1. amorphous-phase InGaZnO₄, O atom (neighbours Ga at 1.83 Å (which has 4 O), Zn at 1.94 Å (5 O), Zn at 2.05 Å (6 O), In at 2.61 Å (6 O)), quenched, defect-free, sample ID 7, 1 eV broadening applied, energy calibrant: measured ZnO peak: r2SCAN with half a core hole (remark: such values missed their lab check; a learned potential made the glass) O K-edge onset energy (σ = 0.25 Mb) 531.78 eV, center of gravity of the O K-edge absorption from 528 to 548 eV 538.94 eV, O K-edge NEXAFS peak position (1st of 3) 535.0 eV, photon energy of O K-edge absorption peak 2 of 3 536.6 eV, energy of the 3rd of 3 peaks in the O K-edge XAS spectrum 545.7 eV